With DFT-PBE, we obtain for ilmenite-type sodium niobium oxide (R-3) a magnetic moment of 0.0 Bohr magnetons per atom.
Calculations on MgCoIO6 (P312) with DFT-r2SCAN yield a magnetic moment of 0.0 Bohr magnetons per atom.
Calculations on LaSnF7 (Pmmn) with DFT-r2SCAN yield a magnetic moment of 0.0 Bohr magnetons per atom.
Calculations on rutile TiO2 (P42/mnm) with r2SCANh yield a magnetic moment of 0.0 Bohr magnetons per atom.
With r2SCAN+rVV10, we obtain for Ta2NbI7 (I4/mmm) a magnetic moment of 0.0 Bohr magnetons per atom.
With DFT-r2SCAN, we obtain for Pb3Br2F4 (I4/mmm) a magnetic moment of 0.0 Bohr magnetons per atom.
With DFT-r2SCAN, we obtain for Na4NiO4 (Cmcm) a magnetic moment of 0.0 Bohr magnetons per atom.
With DFT-r2SCAN, we obtain for La2Mn2Ti2O11 (Cm) a magnetic moment of 0.0 Bohr magnetons per atom.